HSE06 ΔSCF on r2SCAN geometries predicts that Hf-site Ba paired with interstitial H in monoclinic HfO₂ (charge -3, on the O site with 3 Hf at 2.04 to 2.14 Å, atom: Ba with 7 O at 2.37 to 2.70 Å and 1 H at 2.57 Å, part of the defect) (remark: such values missed their lab check, which had only other elements) has a Ba 3d core-level binding energy shift relative to substitutional Ba on the Hf site in charge state -2 of -0.01 eV.